{"compound": "Sc3Sb2S", "space_group": "P-3m1", "method": "DFT-r2SCAN", "E_form [eV/atom]": -1.40}
{"compound": "12R-Ba4CeMn3O12", "method": "r2SCAN with spin–orbit coupling", "magnetocrystalline anisotropy coefficient [MJ/m³]": -0.17, "E_MAE [meV per magnetic atom]": -0.097}
{"compound": "Sc4TaIr5 intermetallic", "space_group": "P4/mmm", "method": "DFT-r2SCAN", "bare plasma frequency ωpl [eV]": 4.48, "RMS Fermi velocity [×10⁵ m/s]": 5.10, "resistivity–mean free path product (ρλ) [×10⁻¹⁶ Ω m²]": 13.2, "lowest plasma frequency ωp [eV]": 2.06, "largest intraband plasma frequency [eV]": 5.29, "resistivity–mean free path product along the best axis [×10⁻¹⁶ Ω m²]": 9.58}
{"compound": "rubidium thallium oxide Rb2Tl4O7", "space_group": "P-31m", "method": "DFT-r2SCAN", "cell volume per atom [Å³ per atom]": 17.2}
{"compound": "actinium tin oxide Ac2SnO2", "space_group": "I4/mmm", "method": "r2SCAN+rVV10", "⟨V_Bader⟩(Ac) [Å³]": 25.1, "⟨V_Bader⟩(Sn) [Å³]": 50.6, "⟨V_Bader⟩(O) [Å³]": 14.4}
{"compound": "FrLuPo2", "space_group": "R-3m", "method": "r2SCAN+rVV10", "electron effective mass mn* (density of states) [m_0]": 0.86, "conduction band effective density of states Nc at 300 K [per cm³]": 2e+19, "energy separation to the next conduction band [eV]": 0.82, "hole effective mass [m_0]": 0.45, "density-of-states mass md* for holes [m_0]": 0.98, "valence-band effective DOS at 300 K [per cm³]": 2.4e+19}
{"compound": "strontium copper fluoride Sr2Cu5F14", "space_group": "C2/c", "method": "r2SCAN+U", "maximum sphere-projected spin moment [μB]": 0.80, "energy of the most stable non-altermagnetic spin configuration with respect to the most stable altermagnetic one [meV per magnetic atom]": -2.0}
{"compound": "Ca3Zn intermetallic", "space_group": "Pnma", "method": "DFT-r2SCAN", "reflectance at a wavelength of 450 nm [%]": 66, "reflectance at a wavelength of 550 nm [%]": 71, "reflectance at a wavelength of 633 nm [%]": 74, "reflectance at a wavelength of 650 nm [%]": 75}